crystal	space group	functional	remark	highest zone-center phonon frequency [cm-1]
monoclinic AsAl₃N₃Sb	Cm, #8	MACE-MPA-0 (machine-learned potential)	without LO-TO splitting	832